Calculated properties

Zn$_{3}$Ir$_{4}$Si (I4/mmm), neutral interstitial oxygen, 32-atom cell, from the pure elements; optPBE-vdW (remark: doubtful: it includes the strain energy of another functional's geometry); defect formation energy 1.90 eV
AlAg (P2$_{1}$/m), neutral interstitial neon, 32-atom cell, Ag-rich; SCAN+rVV10 (remark: doubtful: it includes the strain energy of another functional's geometry); defect formation energy 3.98 eV
ordered CdSe$_{0.75}$Te$_{0.25}$ (P$\bar{4}$m2), neutral missing tellurium atom, 32-atom cell, from the pure elements; r2SCAN+D3(BJ)-ATM; defect formation energy 2.85 eV
ordered AlP$_{0.2}$As$_{0.4}$Sb$_{0.4}$ (R3m), neutral interstitial copper, 40-atom cell, from the pure elements; PBEsol; defect formation energy 1.28 eV
Nb$_{3}$Ti$_{5}$C$_{4}$ (Cm), neutral missing carbon atom (site 3 of 3), 24-atom cell, from the pure elements; MACE-MPA-0 (machine-learned potential); defect formation energy 2.51 eV
ordered Mg$_{1.5}$Zn$_{0.5}$SnO$_{4}$ (Imm2), neutral missing oxygen atom (next to 3 Mg and 1 Sn), 28-atom cell, from the pure elements; r2SCAN; defect formation energy 5.12 eV
CoNiGe (Pmc21), neutral Ni vacancy (next to 4 Co, 5 Ge and 4 Ni), 24-atom cell, from the pure elements; HSE06 (remark: doubtful: it includes the strain energy of another functional's geometry); defect formation energy 0.48 eV
TiMoMn4 (F-43m), neutral Mn-on-Ti antisite, 24-atom cell, from the pure elements; LDA (remark: doubtful: it includes the strain energy of another functional's geometry); defect formation energy 1.07 eV
AlYSi (I4$_{1}$md), neutral missing yttrium atom, 30-atom cell, from the pure elements; HSE06 (remark: doubtful: it includes the strain energy of another functional's geometry); defect formation energy 3.55 eV
Al$_{3}$Ga$_{4}$P$_{7}$ (Imm2), neutral phosphorus-on-aluminum antisite defect (site 1 of 2), 28-atom cell, from the pure elements; r2SCAN+D3(BJ)-ATM; defect formation energy 3.58 eV
AlCoIrHf (F$\bar{4}$3m), neutral missing aluminum atom, 32-atom cell, from the pure elements; MACE-MPA-0 (machine-learned potential); defect formation energy 3.10 eV
SnGe2C (P-6m2), neutral Sn vacancy, 32-atom cell, from the pure elements; SevenNet-l3i5 (machine-learned potential); defect formation energy 3.29 eV
Bi$_{2}$SnLa (P4/mmm), neutral interstitial tin, 32-atom cell, from the pure elements; PET-OMAD-S (machine-learned potential) (remark: doubtful: the cell, or its vacuum, may be too small for this result); defect formation energy 1.96 eV
Co$_{5}$Ru$_{3}$ (Cmm2), neutral missing cobalt atom (next to 8 Co and 4 Ru), 32-atom cell, Ru-rich; MACE-MPA-0 (machine-learned potential); defect formation energy 2.14 eV
Mo$_{2}$V$_{3}$ (R$\bar{3}$m), neutral vanadium-on-molybdenum antisite defect, 35-atom cell, Mo-rich; PET-MAD-S 1.6 (machine-learned potential); defect formation energy 0.49 eV
AlCoV$_{2}$ (I4/mmm), neutral missing vanadium atom (next to 4 Al, 2 Co and 8 V), 32-atom cell, from the pure elements; r2SCAN+rVV10 (remark: doubtful); defect formation energy 2.65 eV
Zn$_{3}$PtSr$_{2}$Ge$_{4}$ (P$\bar{4}$m2), neutral missing zinc atom (5-fold site), 30-atom cell, from the pure elements; LDA (remark: doubtful: it includes the strain energy of another functional's geometry); defect formation energy 0.95 eV
In$_{3}$Zn$_{8}$La$_{3}$ (C2/m), neutral interstitial oxygen, 28-atom cell, from the pure elements; PBEsol; defect formation energy -2.96 eV
Al$_{3}$Zn$_{9}$Mo$_{2}$ (P$\bar{3}$m1), neutral zinc-on-molybdenum antisite defect, 42-atom cell, from the pure elements; r2SCAN; defect formation energy 2.40 eV
NiCoCaSi$_{2}$ (I$\bar{4}$m2), neutral nickel-on-silicon antisite defect, 25-atom cell, from the pure elements; MACE-MPA-0 (machine-learned potential); defect formation energy 1.53 eV
MoMn2B4 (Immm), neutral B-on-Mn antisite, 35-atom cell, from the pure elements; HSE06 (remark: doubtful: it includes the strain energy of another functional's geometry); defect formation energy 3.04 eV
Y2AgGe2 (P4/mbm), neutral Ag-on-Y antisite, 30-atom cell, from the pure elements; PET-OMat-S (machine-learned potential); defect formation energy 2.51 eV
Zn$_{3}$Au$_{2}$Rh (P4/mmm), neutral zinc-on-gold antisite defect, 24-atom cell, from the pure elements; r2SCAN; defect formation energy 0.32 eV
MoNb$_{2}$SnS$_{8}$ (P3m1), neutral missing sulfur atom (site 7 of 8), 36-atom cell, from the pure elements; rMS-RPBEl (remark: doubtful: it includes the strain energy of another functional's geometry); defect formation energy 2.77 eV